Simulation summary

With DFT (r2SCAN), we obtain for Zr2SnMg3O9 in Cmmm (pressure: 12 GPa) an atomic volume of 12 A^3/atom.

With WC, we obtain for WTaCN in Pmm2 an electronic density of states near the Fermi level (within about 0.2 eV) of 0.094 states/eV per atom.

With DFT-PBEsol, we obtain for Al2PAs in Pmn2_1 (remark: without LO-TO splitting) a highest-frequency Γ mode without LO–TO splitting of 426 cm⁻¹.

Calculations on CuO (cupric oxide) in P4_2/mmc ((001)-plane biaxial strain: +0.5%) with DFT (LDA) yield a lattice constant a of 2.874 Å, a c lattice constant of 5.037 Å, a crystal density of 6.349 g/cm^3, a nearest-neighbor distance averaged over all atoms of 1.911 Å, a shortest bond length from Cu to its first coordination sphere of 1.911 Å and a largest Cu–ligand distance in the first coordination shell of 1.911 Å. Experimentally, unstrained CuO (tenorite, C2/c) has a density of 6.5 g/cm³.

Calculations on PtCo4Fe5 in P4/mmm with WC yield a calculated bandgap energy of 0.0 eV.

With PET-OMAD-S (machine-learned potential), we obtain for Al5NP4 in Imm2 a heat of formation of -0.6 eV atom⁻¹.

With DFT-PBE, we obtain for Li2TeO3 in Cc (+1% biaxial strain in the (100) plane) an effective mass of electrons of 0.89 m₀.

Calculations on a freestanding sheet of NbTaPdS6 (+6% uniaxial strain along the shortest lattice vector) with DFT-PBE yield a work function Φ of 5.8 eV.